{"compound": "AsBe2PYb", "space_group": "#156", "method": "r2SCAN meta-GGA", "volume [Å³/atom]": 16}
{"compound": "As3InPd4Sr2", "space_group": "#115", "method": "r2SCAN meta-GGA", "R at λ = 450 nm [%]": 23, "R at λ = 550 nm [%]": 57, "R at λ = 633 nm [%]": 60, "R at λ = 650 nm [%]": 61}
{"compound": "Al3Cu13", "space_group": "#38", "method": "r2SCAN meta-GGA", "mean net atomic charge of Cu from Bader analysis [e]": -0.36, "mean net atomic charge of Al from Bader analysis [e]": 1.55}
{"compound": "ordered YIn0.25Ga0.75", "space_group": "#25", "method": "r2SCAN meta-GGA", "Fermi-level density of states [per eV per atom]": 0.55}
{"compound": "H5NO6PV", "space_group": "#29", "method": "r²SCAN with spin–orbit coupling", "SOC-corrected r2SCAN band gap [eV]": 2.70}
{"compound": "Co2GaTi2", "space_group": "#71", "method": "r2SCAN meta-GGA", "R at λ = 450 nm [%]": 57, "R at λ = 550 nm [%]": 58, "R at λ = 633 nm [%]": 57, "R at λ = 650 nm [%]": 57}
{"compound": "Ga3IrY3", "space_group": "#12", "method": "r2SCAN meta-GGA", "shear modulus G [GPa]": 47.2, "elastic modulus [GPa]": 120, "Poisson's ratio σ": 0.27, "mass density [g/cm3]": 7.23, "bulk modulus B [GPa]": 86.1, "universal anisotropy index A^U": 0.33}
{"compound": "BaGaMg2Zn", "space_group": "#107", "method": "r2SCAN meta-GGA", "per-atom electron population of the occupied Ba(5p) states": 6.0, "E_F-referenced center of mass of the occupied Ba 5p partial DOS [eV]": -13.59, "per-atom electron population of the occupied Zn(3d) states": 10, "E_F-referenced center of mass of the occupied Zn 3d partial DOS [eV]": -7.21, "per-atom electron population of the occupied Ga(4s) states": 1.7, "E_F-referenced center of mass of the occupied Ga 4s partial DOS [eV]": -5.85}